First-principles data

barium tantalum niobium oxide Ba2TaNbO6 (No. 225) by HSE06 (remark: doubtful: it includes the strain energy of another functional's geometry) → E_form -2.97 eV/atom
BeLi2SiTe4 (No. 82) by PBEsol → E_form -0.47 eV/atom
Pb2SeTe (No. 12) by r²SCAN → E_form -0.58 eV/atom
As2Ga6InN5 (No. 160) by PBEsol → E_form -0.26 eV/atom
Li2PbS2Se2Sn (No. 5) by PBEsol → E_form -0.78 eV/atom
intermetallic LaTi2NiPd (No. 107) by LDA → E_form -0.35 eV/atom
CSScY (No. 164) by HSE06 → E_form -1.47 eV/atom
intermetallic Ti2MoNi (No. 123) by rVV10 → E_form -0.27 eV/atom
potassium yttrium iron oxide KY2FeO6 (No. 148) by PBEsol → E_form -2.38 eV/atom
strontium calcium sulfide SrCaS2 (No. 166) by MACE-MPA-0 (machine-learned potential) → E_form -2.15 eV/atom
Ag2CdSiTe4 (No. 121) by TM (remark: doubtful: it includes the strain energy of another functional's geometry) → E_form -0.05 eV/atom
intermetallic CdZr (No. 129) by HSE06 (remark: doubtful: it includes the strain energy of another functional's geometry) → E_form -0.13 eV/atom
TiTa2Nb5 (I4/mmm) by HSE06 (remark: doubtful: it includes the strain energy of another functional's geometry) → E_form 0.03 eV/atom
AlAsBN (No. 38) by optB88-vdW → E_form -0.63 eV/atom
titanium niobium selenide TiNbSe4 (No. 164) by HSE06+D3(BJ) → E_form -1.10 eV/atom
KRhF6 (R-3) by r2SCAN+D3(BJ)-ATM → E_form -2.04 eV/atom